Computed values

At the r2SCAN+rVV10 level, Sb3 Sc1 Se2 Te4 (Pm) shows a theoretical band gap of 0.62 eV. According to GGA-PBEsol, the (110) niobium phosphide surface (I4$_1$md) (5.9 Å thick layer) has a surface energy of 2.48 J/m². At the GGA-PBE level, 1T-platinum diselenide (P-3m1) shows a density of states within about 0.2 eV of the Fermi level of 0.230 states/eV per atom. At the MACE-MPA-0 (machine-learned potential) level, the point defect $\mathrm{Fe_{Ru}}$ (site 2 of 2) in B8 Os1 Ru3 (Amm2) (sublattice concentration 1/9) shows a substitution energy of 0.51 eV.